Q: What does r2SCAN+rVV10 give for monoclinic EuGd2Te4 (space group P2/m, monoclinic)?
A: The local magnetic moment on Eu is 6.83 Bohr magnetons.

Q: What does r2SCAN meta-GGA give for rhombohedral Cs4PrAc3O8 (space group R-3m, rhombohedral)?
A: The in-plane electron effective mass m*ab is 0.53 mₑ and the electron effective mass along c is 0.70 mₑ.

Task: estimate the r2SCAN meta-GGA result for orthorhombic CaLaPdSi3 (space group Fmmm, orthorhombic).
Answer: bulk elastic modulus 87 GPa

Task: estimate the r2SCAN meta-GGA result for Ba2HoReO6 (space group Fm-3m).
Answer: Ba-5d N(EF) per eV per Ba atom 0.080, Ho-5d N(EF) per eV per Ho atom 0.092, Re-5d N(EF) per eV per Re atom 2.36 and O-2p N(EF) per eV per O atom 0.23

Q: What does r2SCAN meta-GGA give for tetragonal Y3MgPt12 (space group P4/mmm, tetragonal)?
A: The bulk elastic modulus is 190 GPa.

Task: estimate the r2SCAN+rVV10 result for hexagonal Cs4RbNaBi2 (space group P-6m2, hexagonal).
Answer: ΔHf -0.50 eV atom⁻¹

Task: estimate the r2SCAN with spin–orbit coupling result for monoclinic C12H14B2F8N2 (space group P21/c, monoclinic).
Answer: valence-band spin-splitting energy 0.00 meV, α (VB spin splitting) 0.00 eV Å, conduction-band spin splitting Δc 0.00 meV and SOC-induced spin-splitting parameter α (conduction band) 0.00 eV Å

Q: What does r2SCAN meta-GGA give for monoclinic Ir2Ga (space group P2/m, monoclinic)?
A: The Ir–Ga nearest-neighbor distance is 2.58 Å.

Task: estimate the r2SCAN+U result for Sr2Mn3(HPO4)2(PO4)2 (space group P21/c).
Answer: per-atom electron population of the occupied O(2p) states 5.1 and band center ε_2p − E_VBM of occupied O states -4.10 eV

Q: What does r2SCAN meta-GGA give for zeta-V4C3?
A: The shear modulus is 165 GPa, the Young's modulus of elasticity is 412 GPa, the Poisson ratio (ν) is 0.25, the crystallographic density Dx is 5.86 g/cm³, the modulus of hydrostatic compression is 273 GPa and the AU is 0.44.

Q: What does r2SCAN meta-GGA give for tetragonal MgRh2Bi (space group I4/mmm, tetragonal)?
A: The absorption cross section per unit volume of a small sphere in water from 400 to 700 nm is 16 μm²/μm³ and the absorption cross section per unit volume of a small sphere in water from 700 to 1350 nm is 4.8 μm²/μm³.

Task: estimate the HSE06 hybrid DFT result for Sr5GeBi2 (space group Pnma).
Answer: calculated minimum direct band gap 0.58 eV, calculated E_gap with SO coupling 0.36 eV and calculated direct band gap with SOC 0.36 eV

Q: What does r2SCAN meta-GGA give for tetragonal YNi2Al9 (space group I41/amd, tetragonal)?
A: The ΔHf is -0.37 eV atom⁻¹.

Task: estimate the r2SCAN meta-GGA result for orthorhombic Zr3Ta (space group Pmmn, orthorhombic).
Answer: second-order elastic constant C44 60.6 GPa, second-order elastic constant C55 49.1 GPa and second-order elastic constant C66 38.7 GPa

Q: What does r2SCAN meta-GGA give for monoclinic CaLa6Mg2 (space group C2/m, monoclinic)?
A: The per-atom electron population of the occupied La(5d) states is 2.5, the DOS-weighted average of E − EF over occupied La 5d states is -0.93 eV, the per-atom electron population of the occupied La(4f) states is 0.1 and the DOS-weighted average of E − EF over occupied La 4f states is -0.61 eV.

Task: estimate the r2SCAN+U result for trigonal RbLiNpBr6 (space group P-31c, trigonal).
Answer: Br quadrupolar asymmetry parameter ηQ 0.60, abs(CQ) for Br 80.6 MHz and highest pure quadrupole resonance frequency of bromine 42.7 MHz

Q: What does r2SCAN meta-GGA give for tetragonal Rh2PdPt (space group P4mm, tetragonal)?
A: The Rh-4d N(EF) per eV per Rh atom is 1.75, the Pd-4d N(EF) per eV per Pd atom is 1.36 and the Pt-5d N(EF) per eV per Pt atom is 0.91.

Task: estimate the r2SCAN+rVV10 shifted to the HSE06 gap result for monoclinic C8H6N3NaO2 (space group C2/c, monoclinic).
Answer: photon energy at which the direct absorption coefficient reaches 1 μm⁻¹ 4.24 eV, calculated offset of the absorption onset above the band gap 0.18 eV, photon energy at which the direct absorption coefficient reaches 10 μm⁻¹ 4.28 eV, absorption coefficient at 589 nm from direct transitions 0.00 per μm and ideal solar conversion efficiency of a 0.5 micron thick PV cell without phonon-assisted absorption 0.0 %

Q: What does r2SCAN+rVV10 give for tetragonal Pd2SeBr2 (space group I41/amd, tetragonal)?
A: The average electron effective mass is 0.92 mₑ.

Task: estimate the r2SCAN+U result for orthorhombic Li2FeF5 (space group Cmcm, orthorhombic).
Answer: ΔHf -2.89 eV atom⁻¹

Task: estimate the r2SCAN+U result for monoclinic SrCr2F6 (space group C2/m, monoclinic).
Answer: calculated volume deformation potential of the minimum direct band gap 1.59 eV, logarithmic volume derivative of the magnetic moment 0.04 and modulus of hydrostatic compression 53.2 GPa

Q: What does r2SCAN meta-GGA give for tetragonal Ti2MoZn (space group P4/mmm, tetragonal)?
A: The ⟨q_Bader⟩(Ti) is 1.12 e, the ⟨q_Bader⟩(Mo) is -1.19 e and the ⟨q_Bader⟩(Zn) is -1.05 e.

Q: What does r2SCAN meta-GGA give for α-KB3H8?
A: The ⟨q_Bader⟩(K) is 0.88 e, the ⟨q_Bader⟩(B) is 1.37 e and the ⟨q_Bader⟩(H) is -0.63 e.

Q: What does r2SCAN meta-GGA give for Ba2Pd6SnB (space group R-3m)?
A: The abs(CQ) for B is 0.204 MHz and the highest pure quadrupole resonance frequency of boron is 0.102 MHz.